Computed values

a (11-20)-oriented HfTaO4 surface (space group R-3m, #166) (3.5 Å film) was studied in DFT-PBE, where its mean distance to the nearest neighbour equals 1.978 Å, its distance between the film's outermost nuclei equals 2.070 Å and its shortest distance between two atoms equals 1.974 Å.

a (110)-oriented Ru2PtNi surface (space group Pmmm, #47) (8.7 Å film) was studied in DFT-r2SCAN, where its mean distance to the nearest neighbour equals 2.512 Å, its distance between the film's outermost nuclei equals 6.583 Å and its shortest distance between two atoms equals 2.406 Å.

A slab model of the (001) surface of In2Sn (about 7 Å thick ({110} on the underlying tetragonal axes), with Mg for the outermost In) was studied in DFT-PBEsol, where its mean distance to the nearest neighbour equals 3.075 Å, its height between the outermost atoms equals 4.343 Å and its distance from a replaced site to the nearest atom of the rest of the film equals 3.075 Å.

Within DFT-PBEsol, a nanosheet of sodium hexabromorhenate (Na2ReBr6) is found to have a mean distance to the nearest neighbour of 2.608 Å, a height between the outermost atoms of 2.965 Å, a lattice constant a of 7.075 Å and a mean distance from Br to its nearest neighbour of 2.513 Å.

A slab model of the (001) surface of titanium dioxide (TiO2) (about 9 Å thick, with Se for the outermost O) was studied in DFT-PBEsol, where its mean distance to the nearest neighbour equals 1.913 Å, its height between the outermost atoms equals 9.596 Å and its distance from a replaced site to the nearest atom of the rest of the film equals 2.398 Å.

Within DFT-PBEsol, a slab model of the (11-20) surface of AgAl3 (about 10 Å thick, with Zn for the outermost Ag) is found to have a mean distance to the nearest neighbour of 2.719 Å, a height between the outermost atoms of 8.462 Å and a distance from a replaced site to the nearest atom of the rest of the film of 2.663 Å.

Within DFT-r2SCAN, the (100) surface of In3PAsSb (space group Imm2) (4.4 Å film) is found to have a mean distance to the nearest neighbour of 2.578 Å, a distance between the film's outermost nuclei of 4.367 Å and a shortest distance between two atoms of 2.481 Å.

A slab model of the (11-20) surface of YGa2 (about 8 Å thick, with B for the outermost Ga) was studied in DFT-PBE, where its mean distance to the nearest neighbour equals 2.151 Å, its height between the outermost atoms equals 5.607 Å and its distance from a replaced site to the nearest atom of the rest of the film equals 2.099 Å.

Within r2SCAN+D3(BJ), a nanosheet of PtSSe (space group P21/m, #11) (2 layers) is found to have a mean distance to the nearest neighbour of 2.424 Å, a height between the outermost atoms of 7.975 Å and a mean spacing of the layers of 5.330 Å.

Within DFT-PBE, a slab model of the (001) surface of tantalum carbide (TaC) (about 13 Å thick, with Nb for the outermost Ta) is found to have a mean distance to the nearest neighbour of 2.187 Å, a height between the outermost atoms of 11.28 Å and a distance from a replaced site to the nearest atom of the rest of the film of 2.089 Å.

The (100) surface of InGa2Al2P5 (space group Imm2) (5.9 Å film) was studied in DFT-PBEsol, where its mean distance to the nearest neighbour equals 2.370 Å, its distance between the film's outermost nuclei equals 4.507 Å and its shortest distance between two atoms equals 2.329 Å.

Within DFT-PBE, the (11-20) surface of AlBN2 (space group P3m1) (8.6 Å film) is found to have a mean distance to the nearest neighbour of 1.597 Å, a distance between the film's outermost nuclei of 7.468 Å and a shortest distance between two atoms of 1.442 Å.